According to r2SCAN meta-GGA, a (0001)-oriented BiAg₃Cl₆ surface [R3̄] has an ionization potential of 7.00 eV.
At the r2SCAN+rVV10 level, a (112̄0)-oriented Al₂Ga₄SbAs₅ surface [P3m1] shows an ionization potential of 4.97 eV.
At the r2SCAN meta-GGA level, the (21-34) surface of AlV3O6 [R-3] shows an ionization potential of 3.95 eV.
According to r2SCAN+rVV10, a (151)-oriented Sc₃Gd₂Rb₅O₁₀ surface [C2/m] has an ionization potential of 3.52 eV.
At the r2SCAN meta-GGA level, a (101̄4)-oriented AlCoLa₂O₆ surface [R3̄] (no spin) shows an ionization potential of 5.53 eV.
At the r2SCAN+U level, a (101̄0)-oriented 2H-AlCuO₂ surface shows an ionization potential of 5.34 eV.
At the r2SCAN+rVV10 level, a (103)-oriented HgNa₆Te₃ surface [I4/mmm] shows an ionization potential of 3.79 eV.
At the r2SCAN meta-GGA level, a (001)-oriented Sc₂GdCs₃O₆ surface [C2/m] shows an ionization potential of 1.68 eV.
According to r2SCAN+rVV10, a (001)-oriented TaZnCuTe₄ surface [I222] has an ionization potential of 5.35 eV.
At the r2SCAN+rVV10 level, the (0001) surface of FrNb3O6 [R-3] shows an ionization potential of 2.18 eV.
According to r2SCAN meta-GGA, a (011̄2)-oriented Sr₂KNF₂ surface [P3̄m1] has an ionization potential of 2.10 eV.
According to r2SCAN+rVV10, a (110)-oriented GaKSe₂ surface [I4/mcm] has an ionization potential of 3.43 eV.
According to r2SCAN+U, a (111)-oriented CrNaRb₂F₆ surface [Fm3̄m] has an ionization potential of 4.26 eV.
At the r2SCAN+rVV10 level, the (110) surface of Hg3Zn3Se4S2 [I-42d] shows an ionization potential of 5.82 eV.
According to r2SCAN meta-GGA, a (001)-oriented CaBaRbH₃S surface [P4/nmm] has an ionization potential of 3.87 eV.
According to r2SCAN meta-GGA, a (001)-oriented V₅Cr₂Al₄GaO₁₈ surface [P1̄] has an ionization potential of 3.99 eV.
According to r2SCAN meta-GGA, a (311̄)-oriented V₃Ca₂O₈ surface [C2/m] has an ionization potential of 4.39 eV.
At the r2SCAN meta-GGA level, a (102)-oriented Ba₂Si₃O₈ surface [P2₁/c] shows an ionization potential of 3.91 eV.
At the r2SCAN meta-GGA level, a (100)-oriented PdK₂Si₅S₁₂ surface [P4/nbm] shows an ionization potential of 5.00 eV.
According to r2SCAN+rVV10, the (101) surface of CuZn2InTe2Se2 [C2] has an ionization potential of 5.18 eV.
According to r2SCAN meta-GGA, a (010)-oriented In₂BiO₃F₃ surface [Pca2₁] has an ionization potential of 6.87 eV.
At the r2SCAN+rVV10 level, a (102)-oriented MgLi₂Se₂ surface [P4₂/nmc] shows an ionization potential of 4.58 eV.
According to r2SCAN meta-GGA, a (112)-oriented ordered Mg₀.₅Cd₀.₅Te surface [P4̄m2] has an ionization potential of 5.84 eV.
According to r2SCAN+rVV10, the (3-1-21) surface of CsBiO2 [R-3] has an ionization potential of 3.90 eV.
At the r2SCAN meta-GGA level, a (102)-oriented MgNaCs₁₃Ge₁₆ surface [P2₁/c] shows an ionization potential of 1.96 eV.
According to r2SCAN meta-GGA, a (010)-oriented surface of calciborite (CaB₂O₄) has an ionization potential of 6.66 eV.
According to r2SCAN+D4, a (001)-oriented GeSiSe₃ surface [C2/m] has an ionization potential of 5.20 eV.
At the r2SCAN+rVV10 level, a (001)-oriented Nd₂BaS₄ surface [Pnma] (remark: 4f levels left out) shows an ionization potential of 6.01 eV.
According to r2SCAN meta-GGA, a (201)-oriented HfMgAs₂ surface [Pnnm] has an ionization potential of 4.53 eV.
At the r2SCAN+rVV10 level, a (010)-oriented Rh₂BaSe₄ surface [Pmmn] shows an ionization potential of 1.90 eV.
According to r2SCAN meta-GGA, a (110)-oriented VLi₆O₅Cl surface [F4̄3m] has an ionization potential of 6.44 eV.
According to r2SCAN meta-GGA, the (10-12) surface of SrAs2O6 [P63/mcm] has an ionization potential of 7.18 eV.